First-principles data

Compound & Symmetry & Theory & Result \\
\hline
ULi$_{2}$Br$_{6}$ & C2/m & r²SCAN+U & elastic stiffness constant C$_{46}$ -0.4 GPa \\
Te$_{2}$O$_{5}$ (ditellurium pentoxide) & P2$_{1}$ & HSE06 & computed electronic band gap 3.17 eV \\
PdAgTeO$_{6}$ & P-31c & r²SCAN & site-projected magnetic moment of Ag 0.44 Bohr magnetons; site-projected magnetic moment of Pd 0.04 Bohr magnetons; site-projected magnetic moment of O 0.08 Bohr magnetons \\
Zn$_{4}$MoZr$_{5}$ & P4/mmm & r²SCAN & lightness in the CIE L*a*b* color space 77; CIE 1976 a* coordinate 0.00; b* -1; C* value in CIELAB color space 1 \\
NbLi$_{2}$Cs$_{2}$Te$_{4}$ & C222 & r²SCAN+rVV10 & ΔE$_{f}$ -1.00 eV/atom \\
Zn$_{3}$Mn & P6$_{3}$/mmc & r²SCAN & normalized volume derivative of the magnetic moment, (V/M)(dM/dV) 0.59; bulk modulus under hydrostatic loading 92.5 GPa \\
CuSbS & Pmn2$_{1}$ & r²SCAN & worst-axis ρ$_{0λ}$ 29.0 ×10⁻¹⁶ Ω m² \\
BiO$_{2}$ (bismuth dioxide) & I4/m & r²SCAN & mean net atomic charge of Bi from Bader analysis 2.23 e; mean net atomic charge of O from Bader analysis -1.11 e \\